DFT results

| compound | symmetry | system | method | remark | result |
|---|---|---|---|---|---|
| Ca3YLu2Rh6 | Cmmm, #65 | - | PET-OMAD-S (machine-learned potential) | - | heat of formation -0.58 eV/atom |
| PbLaS2F | P4/nmm, #129 | - | PBEsol | without LO-TO splitting | ω_max(Γ) 340 1/cm |
| Al4AsSb3 | P3m1, #156 | - | PBEsol | - | bulk modulus K 57 GPa |
| SrSnS2 | Pmc2_1, #26 | - | rVV10 | - | calculated density 4.144 g/cm^3; ⟨dNN⟩ 2.824 Å; a-axis lattice constant 4.217 Å; lattice constant b 4.272 Å; c-axis lattice parameter 12.03 Å; average Sr-site bond length (3 nearest neighbors) 3.003 Å |
| MgYNS | P4/mmm, #123 | - | HSE06 | - | calculated band gap 1.78 eV |
| HfTi2Fe3Al6 | Imm2, #44 | - | MACE-MPA-0 (machine-learned potential) | - | maximum zone-centre vibrational frequency of the computational cell 383.5 1/cm |
| Si3CSn2 | Imm2, #44 | (100) biaxial strain, ε = +0.75% | HSE03 | - | electronic DOS in a window of about ±0.2 eV centered on the Fermi energy 0.101 states/eV per atom; E(ε) − E(0) 1.294 meV/atom; half-trace of the in-plane stress tensor (compression negative) 1.338 GPa |
| La3Tl3S3TeSe2 | Cm | - | rev-vdW-DF2 | - | heat of formation -1.50 eV/atom |
| InAl3As2Sb2 | R3m | - | r2SCAN | without LO-TO splitting | ω_max(Γ) 363 1/cm |
| HfMoS4 | R3m | - | HSE06+D3(BJ) | - | heat of formation -1.26 eV/atom |
| Eu2Cu2SiGe | P-6m2, #187 | same cell size and shape as Ca2Cu2SiGe | PBEsol | - | lowest optical-branch frequency at the BZ center (negative for an imaginary mode) 74.62 1/cm |
| GaAlB2N4 | R3m | +2% biaxial strain in the (0001) plane | LDA | - | calculated band gap 2.84 eV |